{"compound": "Sn6Si3Ge", "space_group": "R3m", "method": "HSE06", "remark": "doubtful: it includes the strain energy of another functional's geometry", "energy of mixing from Sn3Ge2 and Sn3Si2 in the R3m structure [meV/atom]": 6.581}